Crystal; Case; Method; Remark; IR intensity per cell with the field normal to the surface [km/mol]
α-cristobalite SiO2(101) with 4.9 single silanols per nm²; band of the Si-O stretch of OH bonded to Hf and Si (one mode per cell) at the reacting site after the step O-H* + Hf(NEt2)4 → O-Hf(NEt2)3* + HNEt2, 1.6 nm² cell; rev-vdW-DF2; "not checked against measurements; the product may have lower forms"; 100